Computed values

We ran GFN1-xTB (tight binding) on tetragonal Ru7Cu [P4/mmm, no. 123] (remark: doubtful: it relaxed to a cell whose proportions differ from the given one's by over 8%; without LO-TO splitting) and found that its ω_max(Γ) is 146 cm⁻¹.

When InGaAl2N4 [P3m1] is calculated with GGA-PBE (remark: without LO-TO splitting), the ω_max(Γ) is 766 cm⁻¹.

We ran PBE+D3(BJ) on γ-gallium(II) selenide (remark: without LO-TO splitting) and found that its ω_max(Γ) is 303 cm⁻¹. In experiments on it, the highest zone-centre phonon is 307.4 cm⁻¹ (γ, single crystal, 298 K, A1 mode, Raman scattering).

When rhombohedral RbLuAsI [R3m, no. 160] (at 4 GPa) is calculated with GGA-PBEsol (remark: without LO-TO splitting), the ω_max(Γ) is 187 cm⁻¹.